HgAl2Se4 (space group Fd-3m) by r²SCANh => total magnetic moment per atom 0.00 μB/atom
double perovskite barium indium tantalate by r²SCAN => total magnetic moment per atom 0.00 μB/atom
SrCaSi (space group Pnma) by r²SCAN+rVV10 => total magnetic moment per atom 0.00 μB/atom
Ca7TiRu16O48 (space group P31m) by r²SCAN (remark: the magnetic order is undecided) => total magnetic moment per atom 0.06 μB/atom